DFT results

tetragonal ScCu₄Al₈H [#139] (treated as non-magnetic) was studied in r2SCAN meta-GGA, where its ρ_calc equals 4.47 g/cc, its cohesive energy equals 3.85 eV per atom and its density of states at the Fermi energy equals 0.296 per eV per atom.

orthorhombic KSrVO₄ [#62] was studied in DD-r2SCANH with spin-orbit coupling, where its computed bandgap equals 7.21 eV.